LAK on r2SCAN geometries run on a-InGaZnO4 at a low density of 5.24 g/cm³, O atom (bonded to 2 In and 1 Ga; 3.49 Å from the defect) at an O vacancy (charge 0; the missing O was bonded to 2 In and 1 Ga; nearest metals In at 1.7 Å, In at 1.8 Å, Ga at 2.2 Å, Ga at 2.9 Å and In at 3.4 Å) (remark: such values missed their lab check; a learned potential made the glass) finished: quadrupole coupling C_Q of ¹⁷O = 4.54 MHz